Computed values

Within DFT-HSE06, AgHg<sub>2</sub>InS<sub>2</sub>Se<sub>2</sub> (P1, no. 1) (remark: doubtful: it includes the strain energy of another functional's geometry) is found to have an energy relative to the Fmm2 order of -0.835 meV/atom. Within DFT-HSE06, C<sub>4</sub>NNa<sub>4</sub>P<sub>3</sub> (Pmm2, no. 25) is found to have an energy relative to the Fmm2 order of -9.653 meV/atom. Within vdW-DF2, Ga<sub>2</sub>In<sub>2</sub>STe<sub>3</sub> (Cmmm, no. 65) (remark: doubtful: it includes the strain energy of another functional's geometry) is found to have an energy relative to the Fmm2 order of -3.015 meV/atom. Within DFT-r2SCAN, Ag2HgSnS2Se2 (C2) is found to have an energy relative to the Fmm2 order of 0.128 meV/atom. AlGa<sub>3</sub>Mg<sub>2</sub>Pt<sub>4</sub> (C2, no. 5) was studied in BEEF-vdW (remark: doubtful: it includes the strain energy of another functional's geometry), where its energy relative to the Fmm2 order equals -0.541 meV/atom. Within vdW-DF-cx, HgAg2GeO4 (Aem2) (remark: doubtful: it includes the strain energy of another functional's geometry) is found to have an energy relative to the Fmm2 order of -9.060 meV/atom. Within DFT-r2SCAN, Cu<sub>2</sub>HgSe<sub>2</sub>SiTe<sub>2</sub> (C2, no. 5) is found to have an energy relative to the Fmm2 order of 22.45 meV/atom. Within DFT-r2SCAN, Mn3Al3SiGe2 (Amm2) is found to have an energy relative to the Fmm2 order of -0.020 meV/atom. Ag3ZrSe4 (Pmm2) was studied in DFT-r2SCAN (remark: doubtful: it includes the strain energy of another functional's geometry), where its energy relative to the Fmm2 order equals 30.08 meV/atom. Ag<sub>2</sub>GeHgSe<sub>2</sub>Te<sub>2</sub> (C2, no. 5) was studied in PET-OMAD-S (machine-learned potential), where its energy relative to the Fmm2 order equals -4.082 meV/atom. Cu2CdSnS2Se2 (Amm2) was studied in optB88-vdW (remark: doubtful: it includes the strain energy of another functional's geometry), where its energy relative to the Fmm2 order equals -0.554 meV/atom. Cu<sub>2</sub>GeHgSe<sub>2</sub>Te<sub>2</sub> (Amm2, no. 38) was studied in DFT-r2SCAN, where its energy relative to the Fmm2 order equals 2.662 meV/atom. Cd<sub>2</sub>SeTe<sub>3</sub>Zn<sub>2</sub> (Pmm2, no. 25) was studied in DFT-HSE06, where its energy relative to the Fmm2 order equals 2.572 meV/atom.